Computed values

At the transition-state theory on rev-vdW-DF2//r2SCAN+rVV10 (no better than guessing on published processes) level, the initial uptake of bis(cyclopentadienyl)ruthenium with no inhibitor on O(0.5 ML, 3-fold hollow, 2×1)/W(110) versus a-SiO2 with 4.1 OH/nm² (P_prec = 10 Pa) (remark: this method missed its lab check on sticking probabilities; first steps on ideal surfaces, not a film's selectivity; one patch of a glass that a learned potential made; the limits are for a further step that takes 1 s or no time; the slab has a lower form; this approach missed its lab check on selectivity; uptake on O-covered W may be too high) shows a lower limit of log10 of the uptake rate on O-covered W over that on SiO2 (150 °C) of 13.9 and a upper limit of log10 of the uptake rate on O-covered W over that on SiO2 (150 °C) of 15.0.